Simulation summary

## a free-standing (0001) film of 2 cation layers cut from wurtzite (P63mc) AlN, 2×2 cell, with 3 × (OH⁻ added on the positive face and H⁺ added on the negative face) per 33 Å² cell
r2SCAN+rVV10 results
remark: not checked against measurements; it may have no barrier to the lower form; only metastable
polar displacement at the film centre normalised to bulk, projected on the bulk polarisation direction: 103 %
in-plane cation–anion polar displacement magnitude δ∥ at the film center: 0.017 Å
relative cation–anion displacement at the centre of the film (positive for cations shifted towards the positive surface): 0.604 Å